Simulation summary

| Crystal | Symmetry | System | Theory | Remark | Maximum zone-center phonon frequency (no LO-TO splitting) [cm⁻¹] |
|---|---|---|---|---|---|
| Sc3AsS2Se4 | Cm | +2.25% uniaxial strain along [010] | r²SCAN+D3(BJ) | without LO-TO splitting | 323 |